{"formula": "amorphous InGaZnO4 surface with OH at an areal density of 6.9 nm⁻²", "case": "C atom (in C3H8AlO2; bonded to 3 H and C; one of 2 alike) of the adsorbed product of the step O-AlMe(OiPr)* + H2O → O-Al(OH)(OiPr)* + CH4 (earlier: AlMe2(OiPr) monomer binds at O-H and loses Me as CH4), 0.86 nm⁻² coverage", "xc": "HSE06 ΔSCF on r²SCAN+rVV10 geometries", "remark": "its lab check passed, but had no case like this; one small patch, and a learned potential made the glass; the surface is metastable, as it has a lower form; the product may have lower forms", "C 1s XPS binding energy referred to the vacuum level of the surface before adsorption and calibrated to a single measured peak [eV]": 289.81}
{"formula": "a-Al2O3 slab with 7.2 surface OH per nm²", "case": "reaction O-H* + MoO2Cl2 → O-MoO2Cl* + HCl at a full inhibitor layer of (dimethylamino)trimethylsilane (bound by SiMe3(NMe2) + H* → SiC3H9* + C2H7N; 2.7 per nm²), less one molecule per cell,, supercell area 1.11 nm², p_gas = 10 Pa", "xc": "transition-state theory on r²SCAN+rVV10", "remark": "not checked against measurements; one patch of a glass that a learned potential made; the slab has a lower form; with estimated vibrations", "log10 of the net rate per site in s⁻¹ at 250 °C, for this reaction in the absence of competing ones": 4.2, "log10 of the net rate per site in s⁻¹ at 400 °C, for this reaction in the absence of competing ones": 4.1, "log10 of the net rate per site in s⁻¹ at 550 °C, for this reaction in the absence of competing ones": 3.9}
{"formula": "α-quartz silicon dioxide", "case": "Si-site Sc, ground-state structure at each charge state q", "xc": "HSE06", "remark": "not checked against measurements", "lowest principal value of the elastic dipole tensor for q = -1, EF = E_VBM (positive = expansive) [eV]": 0.3, "elastic dipole tensor, middle principal component, q = -1, EF at VBM, positive if the defect expands the lattice [eV]": 4.0, "highest principal component of the elastic dipole tensor, P_max (charge state -1, Fermi level at the valence band maximum, positive for expansion of the host) [eV]": 9.9}
{"formula": "O_i in a-In-Ga-Zn-O (In:Ga:Zn = 2:1:2)", "case": "mean value over the sites", "xc": "DD-PBE0", "remark": "a learned potential made the glass; not checked against measurements, and a related check on crystals missed", "(0/2−) transition level below the conduction band [eV]": 1.10, "(0/2−) transition level above the valence band [eV]": 2.05}
{"formula": "HI_ads → H_ads + I_ads on I-precovered Mo(110), with 6.2 × 10^14 I atoms/cm² already on the surface", "case": "lateral cell area: 1.12 nm²", "xc": "harmonic transition-state theory on RPBE//rev-vdW-DF2", "lg(k_rev/s⁻¹) at 300 °C, site-normalised, unit coverages": -4.5}
{"formula": "c-silicon", "case": "Au interstitial, M_tot = 1 μ_B at q = 0, M_tot = 0 μ_B at q = -1, metastable state at q = 0", "xc": "DD-r²SCAN", "remark": "one charge is never the lowest (negative U)", "generalized coordinate change ΔQ, charge states 0/-1 [amu^½ Å]": 24.22, "maximum displacement of any atom between the q = 0 and q = -1 geometries [Å]": 1.62}
{"formula": "amorphous Si3N4 with 4.3 NH2 and 4.3 NH per nm²", "case": "HfCl4 adsorbed on a full inhibitor layer of methanesulfonic acid (bound by MeSO3H + NH2* → CH3SO3* + NH3; 3.4 per nm²), 1.16 nm² cell, gas at 10 Pa", "xc": "transition-state theory on optB88-vdW//r²SCAN+rVV10", "remark": "not checked against measurements; one patch of a glass that a learned potential made; the slab has a lower form; with estimated vibrations", "log10(equilibrium coverage) of the molecularly adsorbed species at 250 °C, as a fraction of sites and with reactions neglected": -0.4}
{"formula": "fcc Al Σ5(210)[001] symmetric tilt grain boundary with substitutional Bi", "case": "GB area per Bi atom 0.18 nm², pulled perpendicular to the GB at 0 K with Poisson contraction suppressed, GBs spaced 15 Å apart in a 32-site bicrystal of minimum transverse size 4.0 Å", "xc": "PBEsol", "remark": "not checked against measurements; the boundary with Bi gave way in part first, so it may depend much on the loading steps", "change in ideal tensile strength relative to the clean grain boundary [%]": -38.6}
{"formula": "bare Mo(110) vs. a-SiO2 (4.1 OH/nm²)", "case": "initial uptake of trimethylindium after the inhibitor (dimethylamino)trimethylsilane (100 Pa; a layer with a one-molecule gap in each cell wherever it stays), precursor pressure at the surface 10 Pa", "xc": "transition-state theory on rev-vdW-DF2//r²SCAN+rVV10 (no better than guessing on published processes)", "remark": "this method missed its lab check on sticking probabilities; first steps on ideal surfaces, not a film's selectivity; one patch of a glass that a learned potential made; the slab has a lower form; this approach missed its lab check on selectivity; uptake on Mo(110) may be too high; uptake on SiO2 may be too high", "log10(R_Mo(110)/R_SiO2) for uptake at 150 °C": 8.4, "log10(R_Mo(110)/R_SiO2) for uptake at 250 °C": 8.0}
{"formula": "vanadium–bismuth neutral-atom pair in isolation", "case": "unrestricted formalism, lowest electronic state obtained", "xc": "scalar-relativistic CCSD(T)", "remark": "unlike r2SCAN's", "N↑ − N↓ at 1.2 Å separation": 2}
{"formula": "one Pd atom on free-standing monolayer InSe with one Se vacancy in the upper face", "case": "where it lands from below", "xc": "r²SCAN+rVV10", "remark": "this method missed its lab check", "height above the mid-plane of the sheet [Å]": -2.49}
{"formula": "fcc iridium", "sg": "Fm-3m, No. 225", "case": "diffusion of interstitial N, path: the lowest for long-range travel", "xc": "RPBE", "remark": "the same calculation in PBEsol missed its lab check", "volume of migration, defined as +∂Em/∂p [Å³]": 0.7, "strain derivative of the migration barrier for biaxial strain in the (111) plane (tensile positive), minimum over orientations [meV/%]": -140, "maximum ∂Em/∂ε_biax over orientations, (111) plane, tensile strain positive [meV/%]": 20, "dE_m/dε (uniaxial stress ∥ [100], tensile ε > 0) [meV/%]": -6}
{"formula": "clean Cu(111) surface", "case": "reaction CH3S* + H2O → MeSH + OH* at a full inhibitor layer of methanethiol (bound by MeSH → CH3S* + ½ H2; 6.1 per nm²), slab cell with a surface area of 1.48 nm²", "xc": "RPBE//r²SCAN+rVV10", "remark": "r2SCAN+rVV10 missed its lab check on layers' densities and losses", "reaction energy from the separated reactants to the adsorbed products [eV]": 1.48, "reaction energy from the separated reactants to the separated products [eV]": 0.59, "energy of desorption of the volatile product [eV]": -0.88}
{"formula": "amorphous phase of In-Ga-Zn-O with 1:3:6 cation stoichiometry", "case": "Zn atom (bonded to 4 O; 2.75 Å from the defect) at an O vacancy holding two H (charge +2; as one H on metal and a hydroxyl; the missing O was bonded to 1 Ga and 3 Zn; nearest metals Ga at 1.8 Å, Zn at 2.1 Å, Zn at 2.3 Å, Zn at 2.8 Å and Zn at 3.3 Å)", "xc": "LAK on r²SCAN geometries", "remark": "such values missed their lab check; a learned potential made the glass; the structure isn't a minimum in HSE06", "⁶⁷Zn quadrupole coupling constant (C_Q) [MHz]": 19.6}
{"formula": "the reaction Nb(CH2)(CH3)2Cl2* → Nb(CH3)2Cl2* + CH2* on Si-terminated NbSi2(10-12)", "xc": "rev-vdW-DF2", "remark": "this method puts whole depositions too far uphill; a bond is so stretched that an adsorbate may be little more than its pieces; the surface itself rearranges", "surface reaction energy ΔE, each adsorbate in its own cell [eV]": -0.67}
{"formula": "Zr-doped SrTiO3 perovskite (1 Zr replacing Ti per 4 f.u.)", "case": "P1 phase, (110) film, biaxial strain of -2%, a ≤ b in pseudocubic notation", "xc": "LDA", "remark": "the same calculation in PBEsol on the r2SCAN+rVV10 structure missed its lab check; for one orientation of the dopants", "ε∞ along a": 5.71, "bb component of the electronic dielectric tensor": 5.73, "cc component of the high-frequency dielectric tensor ε∞": 5.79}